Computed values

- ordered Hf0.5Zr0.5O2 [Pc], W_Hf–Al_Zr, polar orthorhombic phase, Hf and Zr in alternate (001) planes, charge 0, spin 1/2, about C1 symmetry, nucleus: Zr with 7 O at 2.03 to 2.31 Å, 3.45 Å from the atom with the most spin: PBEsol on HSE06 geometries (remark: not checked against measurements) quadrupole coupling eQVzz/h of ⁹¹Zr 19.9 MHz
- monoclinic ZrO2 [P21/c], Tc on Zr's site, charge -1, spin 1, about C1 symmetry, nucleus: Zr with 7 O at 2.05 to 2.27 Å, 3.18 Å from the atom with the most spin: PBEsol on HSE06 geometries (remark: not checked against measurements) quadrupole coupling eQVzz/h of ⁹¹Zr -18.8 MHz